Computed values

An O atom (bonded to 1 Ga and 3 Zn; 2.78 Å from the defect) at interstitial H (charge -1; as H on metal; nearest metals Zn at 1.6 Å, Zn at 1.8 Å, In at 2.7 Å, Zn at 3.2 Å and Zn at 3.6 Å) in amorphous InGaZnO4 generated with a cooling rate of 270 K/ps was studied in DFT (r2SCAN) (remark: not checked against measurements; a learned potential made the glass; the structure isn't a minimum in HSE06; usually not the lowest form at this charge; without the cell's charged background, about 0.2 eV higher per unit of positive charge; with the core hole its sign may differ), where its initial-state O 1s core-level shift (CLS) from the mean O binding energy in the defect-free film equals -0.30 eV and its change in the atom's initial-state O 1s binding energy on introducing the defect equals -0.22 eV.